First-principles data

* rhombohedral Ge₃Si₂ (R3m), +3% (100) biaxial strain: HSE06 hybrid DFT (remark: doubtful: the step to a band edge, which was taken from another method's bands, may not hold here) computed minimum direct band gap 0.907 eV
* trigonal ZnMg₂O₃ (P3̄m1): optB86b-vdW+U computed minimum direct band gap 2.773 eV
* rhombohedral TaCo₃Li₂O₈ (R3̄m): DFT (PBE) computed minimum direct band gap 0.917 eV
* orthorhombic MoWO₆ (Amm2): HSE06@PBE computed minimum direct band gap 3.094 eV